First-principles data

LDA predicts that rhombohedral La₄Mn₇CoGe₄ (space group R3m, #160) has a theoretical density of 7.380 g/cm^3, a mean NN distance of 2.409 Å, a unit-cell edge length a of 8.189 Å, a unit cell dimension c of 14.99 Å, an average nearest-neighbor distance around Co (CN = 7) of 2.439 Å and an average nearest-neighbor distance around Mn (CN = 7) of 2.417 Å.
r2SCAN predicts that monoclinic Ge₂BiSbS₅ (space group Cm, #8) has a theoretical density of 4.758 g/cm^3, a mean NN distance of 2.490 Å, a unit-cell edge length a of 12.37 Å, a cell parameter along the b axis of 5.528 Å, a unit cell dimension c of 8.650 Å and a conventional-cell β of 131.3 deg.
When Nb2C (P-31m) is measured, a = 5.417, c = 4.972 Å (hexagonal). When Nb2C (Mo2C type, hexagonal, P63/mmc) is measured, the density is 7.85 g/cm³ (calculated from the lattice). PBEsol gives β-Nb₂C a theoretical density of 7.998 g/cm^3, a mean NN distance of 2.168 Å, a unit-cell edge length a of 5.378 Å, a unit cell dimension c of 4.919 Å and an average nearest-neighbor distance around C (CN = 6) of 2.174 Å.
PBEsol predicts that orthorhombic Pt₂GeSi (space group Pmn2₁, #31) has a theoretical density of 13.10 g/cm^3, a mean NN distance of 2.460 Å, a unit-cell edge length a of 3.629 Å, a cell parameter along the b axis of 5.708 Å, a unit cell dimension c of 6.011 Å and an average nearest-neighbor distance around Pt (CN = 10) of 2.704 Å.
PBEsol predicts that orthorhombic HfNbTiGeO₈ (space group P222, #16) has a theoretical density of 7.174 g/cm^3, a mean NN distance of 1.901 Å, a unit-cell edge length a of 4.848 Å, a cell parameter along the b axis of 4.921 Å, a unit cell dimension c of 5.044 Å and an average nearest-neighbor distance around Ti (CN = 4) of 1.951 Å.
PBEsol gives Ti2VC3 (space group Immm) a theoretical density of 5.337 g/cm^3, a mean NN distance of 2.104 Å, a unit-cell edge length a of 2.990 Å, a cell parameter along the b axis of 4.231 Å, a unit cell dimension c of 8.986 Å and an average nearest-neighbor distance around Ti (CN = 6) of 2.124 Å.
PBE gives monoclinic Sn₆Ge₃Pb₂Si (space group C2, #5) a theoretical density of 5.785 g/cm^3, a mean NN distance of 2.716 Å, a unit-cell edge length a of 14.33 Å, a cell parameter along the b axis of 6.403 Å, a unit cell dimension c of 9.061 Å and a conventional-cell β of 108.6 deg.
r2SCAN predicts that cubic Bi₇Si (space group Pm3̄m, #221) has a theoretical density of 9.520 g/cm^3, a mean NN distance of 3.191 Å, a unit-cell edge length a of 6.383 Å, an average nearest-neighbor distance around Si (CN = 6) of 3.191 Å and an average nearest-neighbor distance around Bi (CN = 6) of 3.191 Å.
PBEsol gives tetragonal LuVSe₄ (space group I4₁/amd, #141) a theoretical density of 5.785 g/cm^3, a mean NN distance of 2.344 Å, a unit-cell edge length a of 9.162 Å, a unit cell dimension c of 7.412 Å and an average nearest-neighbor distance around Lu (CN = 8) of 2.892 Å.
LDA gives tetragonal KNaGa₃ (space group I4/mmm, #139) a theoretical density of 3.776 g/cm^3, a mean NN distance of 2.762 Å, a unit-cell edge length a of 5.865 Å, a unit cell dimension c of 13.87 Å, a mean nearest-neighbor distance d_NN(K) of 3.092 Å and a mean nearest-neighbor distance d_NN(Na) of 3.261 Å.
Experimentally, Si3N4 (Fd-3m) has a density of 3.93 g/cm³ (cubic spinel, approximate, high-pressure phase metastable at ambient pressure) and a = 7.8 Å (γ, powder, X-ray diffraction). PBE gives spinel Si₃N₄ a theoretical density of 3.946 g/cm^3, a mean NN distance of 1.816 Å, a unit-cell edge length a of 7.788 Å and an average nearest-neighbor distance around Si (CN = 4) of 1.856 Å.
PBEsol predicts that orthorhombic In₃GaSbP₃ (space group Amm2, #38) has a theoretical density of 5.003 g/cm^3, a mean NN distance of 2.486 Å, a unit-cell edge length a of 4.203 Å, a cell parameter along the b axis of 8.368 Å, a unit cell dimension c of 11.87 Å and an average nearest-neighbor distance around Sb (CN = 4) of 2.681 Å.